DFT results

Formula	Symmetry	Case	Theory	Remark	Result
CaF2-type PtAl2	-	+2% biaxial strain in the (001) plane, other dimensions held	MACE-MPA-0 (machine-learned potential)	-	energy relative to the unstrained cell 10.34 meV/atom; mean in-plane stress, positive in tension 4.553 GPa
In2AlGaO6	R3	+2% biaxial strain in the (0001) plane, other dimensions held	PET-OMat-S (machine-learned potential)	-	energy relative to the unstrained cell 11.99 meV/atom; mean in-plane stress, positive in tension 8.267 GPa
CdPO3	R3	+2.4% uniaxial strain along [0001]	SevenNet-l3i5 (machine-learned potential)	-	energy relative to the unstrained cell 0.764 meV/atom; uniaxial stress, positive in tension 0.564 GPa
CaPt5	P6/mmm	-1% biaxial strain in the (11-20) plane	PET-OMat-S (machine-learned potential)	-	energy relative to the unstrained cell 3.351 meV/atom; mean in-plane stress, positive in tension -2.881 GPa
greenockite (CdS)	-	+1.2% biaxial strain in the (0001) plane	DFT (PBEsol)	-	energy relative to the unstrained cell 1.794 meV/atom; mean in-plane stress, positive in tension 1.123 GPa
ordered Ga0.75Al0.25N	Pmc21	-3% uniaxial strain along [100]	DFT (PBE)	-	energy relative to the unstrained cell 9.846 meV/atom; uniaxial stress, positive in tension -9.154 GPa
beta-SiC	-	-2% biaxial strain in the (001) plane	DFT (PBE)	-	energy relative to the unstrained cell 11.78 meV/atom; mean in-plane stress, positive in tension -9.311 GPa
InGaZnO4	R3m	+2% biaxial strain in the (0001) plane	r2SCAN meta-GGA	-	energy relative to the unstrained cell 7.811 meV/atom; mean in-plane stress, positive in tension 5.167 GPa
IrCo5	C2/m	+1.5% uniaxial strain along [100]	SevenNet-0 (machine-learned potential)	-	energy relative to the unstrained cell 1.770 meV/atom; uniaxial stress, positive in tension 3.262 GPa
InGa5P6	Cm	+3.6% shear strain between [100] and [001]	MACE-MPA-0+D3(BJ) (machine-learned potential)	-	energy relative to the unstrained cell 2.971 meV/atom; shear stress 1.239 GPa
Sn3GeO8	C2/m	+3% biaxial strain in the (001) plane, other dimensions held	rigid-ion Morse (force field)	-	energy relative to the unstrained cell 31.28 meV/atom; mean in-plane stress, positive in tension 13.83 GPa
chalcopyrite CuGaS2	-	+2.4% biaxial strain in the (100) plane	CHGNet 0.3.0 (machine-learned potential)	-	energy relative to the unstrained cell 1.987 meV/atom; mean in-plane stress, positive in tension 0.686 GPa
NbW3O8	Cmmm	+4.5% uniaxial strain along [001]	PET-OMAD-S (machine-learned potential)	doubtful: the cells may differ in a second way, such as a distortion that only some of them made, so their differences needn't come from the stated change	energy relative to the unstrained cell 42.36 meV/atom; uniaxial stress, positive in tension 12.82 GPa
WMoSSe3	P3m1	+3% biaxial strain in the (0001) plane	PBE+D3(BJ)	-	energy relative to the unstrained cell 24.17 meV/atom; mean in-plane stress, positive in tension 6.517 GPa
tetragonal BaTiO3	P4mm	+2.4% uniaxial strain along [001], other dimensions held	DFT (PBE)	-	energy relative to the unstrained cell 1.452 meV/atom; uniaxial stress, positive in tension 1.685 GPa
BaPbSn2F8	-	freestanding sheet, +1.5% biaxial strain in its plane	PBE+D3(BJ)	-	energy relative to the unstrained cell 2.309 meV/atom; mean in-plane stress, positive in tension 0.845 N/m
In8P3As2Sb3	Pm	+3% biaxial strain in the (100) plane, other dimensions held	DFT (PBEsol)	doubtful	energy relative to the unstrained cell 18.93 meV/atom
ordered Sc0.25Al0.75N	Pm-3m	+1% uniaxial strain along [110]	DFT (PBEsol)	-	energy relative to the unstrained cell 1.296 meV/atom; uniaxial stress, positive in tension 4.637 GPa
alpha-cristobalite SiO2	P41212	-0.75% biaxial strain in the (001) plane	non-SCC DFTB (tight binding)	-	energy relative to the unstrained cell 0.337 meV/atom; mean in-plane stress, positive in tension -0.527 GPa
ordered AlP0.5Sb0.5	P3m1	-3% uniaxial strain along [11-20]	DFT (PBEsol)	-	energy relative to the unstrained cell 7.017 meV/atom; uniaxial stress, positive in tension -3.074 GPa
NbSb2	C2/m	+0.8% biaxial strain in the (010) plane	MACE-MPA-0 (machine-learned potential)	-	energy relative to the unstrained cell 1.631 meV/atom; mean in-plane stress, positive in tension 1.443 GPa
YSc2N3	C2/m	+3% biaxial strain in the (100) plane	PET-OMat-S+D3(BJ) (machine-learned potential)	-	energy relative to the unstrained cell 27.56 meV/atom; mean in-plane stress, positive in tension 11.48 GPa
W2MoSi6	C222	+2% biaxial strain in the (001) plane, other dimensions held	PET-OMat-S (machine-learned potential)	-	energy relative to the unstrained cell 14.55 meV/atom; mean in-plane stress, positive in tension 8.110 GPa
Ta2Nb4AsP5	Cm	+1% uniaxial strain along [010]	DFT (PBEsol)	-	energy relative to the unstrained cell 1.178 meV/atom; uniaxial stress, positive in tension 2.473 GPa
ordered Sn0.3Si0.7	I-4m2	+0.75% uniaxial strain along [001]	PET-OMAD-S (machine-learned potential)	-	energy relative to the unstrained cell 0.220 meV/atom; uniaxial stress, positive in tension 0.434 GPa
NbSeTe	P3m1	-3.6% biaxial strain in the (0001) plane, other dimensions held	DFT-LDA	doubtful: it includes the strain energy of another functional's geometry	energy relative to the unstrained cell 24.98 meV/atom
ordered KCl0.5Br0.5	R-3m	-1.6% biaxial strain in the (0001) plane	DFT (PBE)	-	energy relative to the unstrained cell 1.419 meV/atom; mean in-plane stress, positive in tension -0.388 GPa
B20 MnSi	-	-2.4% biaxial strain in the (001) plane, other dimensions held	DFT (PBEsol)	doubtful	energy relative to the unstrained cell 23.72 meV/atom
cubic CsPbBr3	Pm-3m	+4.5% shear strain between [110] and [001]	CHGNet 0.3.0+D3(BJ) (machine-learned potential)	-	energy relative to the unstrained cell 0.265 meV/atom; shear stress 0.048 GPa
anatase TiO2	I41/amd	+1.5% biaxial strain in the (001) plane	r2SCAN meta-GGA	-	energy relative to the unstrained cell 4.834 meV/atom; mean in-plane stress, positive in tension 4.563 GPa
ordered Sn0.5Ge0.5Se	R-3m	+0.5% biaxial strain in the (0001) plane	PBEsol+SOC	-	energy relative to the unstrained cell 0.341 meV/atom; mean in-plane stress, positive in tension 0.455 GPa
BaSrBi	Imm2	-3.6% biaxial strain in the (100) plane, other dimensions held	PET-OMat-S (machine-learned potential)	-	energy relative to the unstrained cell 23.58 meV/atom; mean in-plane stress, positive in tension -2.633 GPa